Simulation summary

Q: What does r2SCAN+rVV10 give for the band of the bend of SeH bonded to Hf (mixed with the torsion of OH bonded to Si; one mode per cell) at the reacting site after the step O-HfCl3* + H2Se → O-HfCl2(SeH)* + HCl (earlier: HfCl4 binds at O-H and loses Cl as HCl) on hydroxylated (101) face of α-cristobalite SiO2 with 4.9 OH nm⁻² present as single silanols (supercell cross-section 1.6 nm²) (remark: not checked against measurements; the product may have lower forms; less sure, as it couples to atoms that were held)?
A: The absolute IR intensity A per cell (E-field perpendicular to the surface) is 0.8 km/mol.